CF4 on bare wurtzite-structured ZnO(10-10), coverage 0.75 per nm², intact
functional: r²SCAN+rVV10
remark: not checked against measurements
ΔE_ads (negative means binding): -0.34 eV

ZnF2(110), ligand transfer F* + SiHCl(CH3)2 → Cl* + SiHF(CH3)2, which hands Cl to a top Zn atom (originally bonded to 5 F), 1.65 nm² cell
functional: HSE06-D3(BJ)//r²SCAN+rVV10
remark: not checked against measurements
energy of the most stable bound state found, relative to the separated reactants: -1.74 eV
ΔE from the most strongly bound state found to the isolated products: 1.06 eV

gaseous B(OMe)3, name: trimethoxyborane
functional: G0W0@ωB97X-D3(BJ)//ωB97X-D3(BJ)
binding energy of occupied level 1 counted down from the HOMO, degenerate levels counted once: 10.9 eV
binding energy of occupied level 2 counted down from the HOMO, degenerate levels counted once: 12.0 eV
binding energy of occupied level 3 counted down from the HOMO, degenerate levels counted once: 12.4 eV
binding energy of occupied level 4 counted down from the HOMO, degenerate levels counted once: 12.5 eV
binding energy of occupied level 5 counted down from the HOMO, degenerate levels counted once: 14.8 eV
binding energy of occupied level 6 counted down from the HOMO, degenerate levels counted once: 15.2 eV

amorphous ternary oxide containing indium and zinc in a mole ratio of 1 to 1, O atom (neighbours In at 2.04 Å (which has 5 O), In at 2.12 Å (5 O), In at 2.27 Å (6 O); 3.03 Å from the defect) at an O vacancy (charge +2; the missing O was bonded to 4 In; nearest metals In at 2.6 Å, In at 2.7 Å, In at 2.7 Å, In at 2.8 Å and Zn at 3.4 Å), 1 eV broadening, energy scale calibrated to ZnO's measured peak
functional: r²SCAN with a full core hole
remark: not checked against measurements; a learned potential made the glass; includes a lasting rearrangement of the glass
O K-edge XANES peak height (absolute cross section, peak 1 of 3): 0.95 Mb
absolute height of the 2nd of 3 peaks in the oxygen K-edge absorption spectrum: 0.62 Mb
O K-edge absorption cross section at the 3rd of 3 peaks: 0.64 Mb

H transfer to the surface (Si2H6* → SiH3SiH2* + H*) on the Si-terminated (112) slab of tetragonal WSi2 with a preadsorbed O layer of 12.9 atoms nm⁻², 1.24 nm² cell
functional: RPBE//rev-vdW-DF2
remark: the surface itself rearranges; may include a further rebuilding of the surface
Ea of the reverse step, with the products adsorbed apart as the reference: 1.41 eV
transition-state level on the energy profile, with the gas-phase reactant as zero: 1.55 eV

monoclinic zirconia, pair made of a strontium atom occupying a zirconium lattice site and a chlorine atom occupying an oxygen lattice site (Sr_Zr–Cl_O), in its lowest form at each charge
functional: r2SCAN
remark: not checked against measurements
relaxation volume for q = -2, EF at the VBM: 18.6 Å3
charge-state -2 relaxation volume, Fermi level pinned to the conduction band edge: 18.3 Å3

surface step Ir(C2H4)2(acac)* → Ir(C2H4)2* + acac* on the Ir(100) surface, acac: acetylacetonate
functional: rev-vdW-DF2
remark: it probably has a faster way to split; DFT didn't follow the whole path
d(Ir–O) at the transition state for the bond being cleaved: 2.42 Å
magnitude of the imaginary frequency at the transition state in the rigid-slab approximation: 72 cm⁻¹
total net Bader charge of the adsorbed species in the TS geometry: -0.33 e
zero-point energy correction to the forward activation energy: -0.06 eV

dissociation of Al(N(CH3)2)Cl* into Al(N(CH3)2)* and Cl* on Al/Ru-terminated RuAl(110)
functional: r²SCAN+rVV10//rev-vdW-DF2
remark: this method puts whole depositions too far uphill; the slab's lower magnetic state isn't used
energy change of the surface reaction, each species adsorbed on its own: 0.26 eV